Computed values

WC run on Al1 Cu2 Y1 [Fm-3m] finished: ΔE_f = -0.37 eV/atom
SevenNet-l3i5 (machine-learned potential) run on Cs1 Cu6 Rb1 Se4 [Cm] finished: ΔE_f = -0.43 eV/atom
HSE06 hybrid DFT run on PbMgSe2 [Pmc21] finished: ΔE_f = -0.92 eV/atom
r2SCAN meta-GGA run on Ba1 Se3 Si1 [C2/m] finished: ΔE_f = -1.33 eV/atom
r2SCAN+rVV10 run on Cl6 Ga1 V2 [C2/m] finished: ΔE_f = -1.49 eV/atom
r2SCAN meta-GGA run on CrHfCN [P21/c] finished: ΔE_f = -0.92 eV/atom
r2SCAN+rVV10 run on InBiS [C2/m] (remark: doubtful: it includes the strain energy of another functional's geometry) finished: ΔE_f = -0.45 eV/atom
HSE06 hybrid DFT run on Cu1 Hg7 [Cmmm] finished: ΔE_f = 0.04 eV/atom
GGA-PBEsol run on Cs1 Mn1 O4 Rb2 [I-42m] finished: ΔE_f = -1.71 eV/atom
PET-MAD-S 1.6 (machine-learned potential) run on Al4 Ir3 Rh1 [P2/m] finished: ΔE_f = -0.91 eV/atom
r2SCAN meta-GGA run on C6 Hf1 Si2 Ti3 [P3m1] finished: ΔE_f = -0.28 eV/atom
AM05 run on Ge1 Hg1 Te1 [C2/m] (remark: doubtful: it includes the strain energy of another functional's geometry) finished: ΔE_f = 0.02 eV/atom
DFT-LDA run on F6 In1 Sb1 [C2/m] (remark: doubtful: it includes the strain energy of another functional's geometry) finished: ΔE_f = -2.50 eV/atom
r2SCAN+rVV10 run on Co1 Hf5 Zn4 [P4/mmm] finished: ΔE_f = -0.23 eV/atom
PET-OMAD-S (machine-learned potential) run on Br2 I2 K2 Te1 [Amm2] finished: ΔE_f = -1.10 eV/atom
mBEEF run on C8H4Cr2Se8P2 [Cmce] (remark: doubtful: it includes the strain energy of another functional's geometry) finished: ΔE_f = 0.68 eV/atom
r2SCAN meta-GGA run on PbSi6CGe6 [R3m] finished: ΔE_f = 0.32 eV/atom
MACE-MPA-0 (machine-learned potential) run on AgMgPS2O2 [C2] finished: ΔE_f = -1.33 eV/atom
HSE06 hybrid DFT run on Au1 Ni3 Sn3 [Cm] (remark: doubtful: it includes the strain energy of another functional's geometry) finished: ΔE_f = -0.16 eV/atom
r2SCAN meta-GGA run on Al1 Na1 S2 [R-3m] finished: ΔE_f = -1.13 eV/atom
optB88-vdW run on Au2Al3Zn [Pn-3m] finished: ΔE_f = -0.40 eV/atom
SevenNet-l3i5 (machine-learned potential) run on Al3 Ni1 Ti1 [P3m1] finished: ΔE_f = -0.36 eV/atom
rVV10 run on C3H5AuClN [P21/m] finished: ΔE_f = -0.16 eV/atom
PET-OMAD-S (machine-learned potential) run on Sr2HgSn [Pm-3m] finished: ΔE_f = -0.63 eV/atom
r2SCAN meta-GGA run on C1 Hf3 N2 [C2/m], C2/m order with 44% unlike pairs finished: ΔE_f = -1.78 eV/atom
r2SCAN meta-GGA run on Cd4 Se5 Zn1 [I-4] finished: ΔE_f = -0.77 eV/atom
r2SCAN meta-GGA run on Al1 Na1 Se4 Ti1 [I-4] finished: ΔE_f = -1.14 eV/atom
BEEF-vdW run on Ag6 Ge1 In1 [Fmmm] finished: ΔE_f = 0.05 eV/atom
MACE-MPA-0 (machine-learned potential) run on Al3 As3 In1 Sb1 [Pmm2] finished: ΔE_f = -0.32 eV/atom
r2SCAN meta-GGA run on Bi1 Rh3 Zn2 [P-3m1] finished: ΔE_f = -0.25 eV/atom
r2SCAN meta-GGA run on B2 K1 O6 Sb1 [R-3] finished: ΔE_f = -2.26 eV/atom
r2SCAN meta-GGA run on Ag2 Bi1 Cl6 K1 [R-3] finished: ΔE_f = -1.18 eV/atom